Computed values

We ran r2SCAN on Ca₂NbO₄ (space group Pbam) and found that its cell volume per atom is 12.8 Å^3/atom.